N on O's site with added F near the interface of amorphous Al2O3 on amorphous InGaZnO4, 0.2 Å into the amorphous InGaZnO4 from interface 1
functional: HSE06
remark: one site in one model; this method missed its lab check
isotropic N-14 hyperfine coupling constant of the atom with the largest spin density, charge state -1: 28.8 MHz

V_O with added N near the a-SiO2/a-InGaZnO4 interface (model 2), 1.3 Å into the a-InGaZnO4 from interface 2
functional: HSE06
remark: one site in one model; this method missed its lab check
isotropic N-14 hyperfine coupling constant of the atom with the largest spin density, charge state 0: 29.1 MHz

O vacancy with 2 neighboring O replaced by 2 N, near the a-HfO2/a-In2O3 interface, 0.0 Å into the a-HfO2 from interface 1
functional: HSE06
remark: one site in one model; the defect moves or rebonds away from this site; this method missed its lab check
isotropic N-14 hyperfine coupling constant of the atom with the largest spin density, charge state +3: 19.9 MHz